vdW-DF-C09 gives Au substituting for Ir in Sr2CaLaIr [P4/mmm] (1 in 6) (remark: doubtful: it includes the strain energy of another functional's geometry) a substitutional energy of -0.28 eV.
PBEsol gives Ba$_4$Ru$_4$As$_3$PF$_4$ [I4mm] a cell volume per atom of 19.9 Å3/atom.
SOGGA gives the (10-10) surface of CuBiS2 [R-3m] (10.8 Å film) a work function of 5.22 eV.
PBEsol gives cubic Laves phase HfCr$_2$ a DOS near E$_F$ (about ±0.4 eV) of 0.718 states/eV per atom.
N12 gives the (100) facet of lead tin telluride PbSn$_2$Te$_3$ [Immm] (t$_{film}$ = 6.7 Å) a calculated E$_g$ of 0.00 eV.
LDA predicts that a sheet of Zr2Sn2S7Se [Pm] (1 layer) (remark: doubtful: it includes the strain energy of another functional's geometry) has a formation energy from the elements of -0.94 eV per atom.
PBEsol predicts that the (100) facet of Ca$_2$Au$_2$Cu intermetallic [Immm] (t$_{film}$ = 8.4 Å) has a calculated E$_g$ of 0.00 eV.
PET-MAD-S 1.6+D3(BJ) (machine-learned potential) gives Sb$_\text{Te}$ (site 3 of 7) in cadmium zinc telluride Cd$_3$Zn$_4$Te$_7$ [P1] (substituted fraction x = 1/14) a substitutional energy of 1.41 eV.
optB86b-vdW predicts that Sn substituting for In in Pd8In2Bi [Cmmm] (1 in 6) has a DOS near E$_F$ (about ±0.4 eV) of 0.431 states/eV per atom.
HISS predicts that the (110) facet of potassium nickel oxide K$_2$NiO$_2$ [I4/mmm] (t$_{film}$ = 5.5 Å) has a magnetic moment of 0.40 Bohr magnetons per atom.
HSE06 predicts that the (010) facet of manganese iron sulfide MnFeS$_3$ [P2$_1$/m] (t$_{film}$ = 9.7 Å) has a calculated E$_g$ of 0.00 eV.
r²SCAN predicts that Al substituting for Co in ScCo [Pm-3m] (1 in 16) has a substitutional energy of -0.52 eV.
WC gives neutral Va$_\text{O}$ (site 2 of 5) in Ca$_2$CrPO$_7$ [Cm] (33-atom supercell) a M$_{tot}$ per cell of 3 Bohr magnetons and a largest atomic spin magnetic moment of 0.947 Bohr magnetons.
HSE06 predicts that neutral Va$_\text{O}$ (site 4 of 4) in HFeO$_2$ [P1] (32-atom cell, chemical potentials of the pure elements) (remark: doubtful: it includes the strain energy of another functional's geometry) has an energy of formation of 3.93 eV.
WC predicts that a (001) surface slab of Pb$_3$S$_2$Br$_2$ (~8 Å thick, indexed on the ordered crystal's axes, outermost Br replaced by Cl) has a VBM depth below vacuum of 5.32 eV.
r²SCAN predicts that a neutral H interstitial in vacancy-ordered double perovskite Rb2ZrCl6 [Fm-3m] (36-atom cell) (remark: doubtful) has a M$_{tot}$ per cell of 1 Bohr magnetons.
PBEsol gives AuAg$_2$Sn intermetallic [I$\bar{4}$m2] a cell volume per atom of 18.3 Å3/atom.
PET-OMAD-S (machine-learned potential) gives the (001) facet of Pd$_2$In intermetallic [Pnma] (t$_{film}$ = 4.1 Å) a surface energy per unit area of 1.37 J/m2.
HISS gives Mg$_2$Au$_2$Ag intermetallic [P4/mbm] a DOS near E$_F$ (about ±0.4 eV) of 0.260 states/eV per atom.
r2SCAN+rVV10 predicts that Sc2MoMn [P4mm] has a DOS near E$_F$ (about ±0.2 eV) of 0.922 states/eV per atom and a ⟨v$_F$⟩ of 2.247 10⁵ m/s.
HSE06 gives Al substituting for Sn (site 2 of 2) in AgSn2As3 [Cc] (1 in 12) a calculated E$_{gap}$ (HOMO-LUMO) of 0.000 eV.
PET-OMat-S (machine-learned potential) gives Sb substituting for Al (6-fold site) in δ-Al3Ni2 [P-3m1] (1 in 18) a substitutional energy of 1.43 eV.
PBEsol+SOC gives the (001) facet of orthorhombic ErMnO$_3$ (t$_{film}$ = 5.2 Å) a magnetic moment of 1.35 Bohr magnetons per atom.
r2SCAN+D3(BJ)-ATM gives the (10-11) surface of La2Pd6Sn [P-3m1] (7.7 Å film) a work function of 2.84 eV.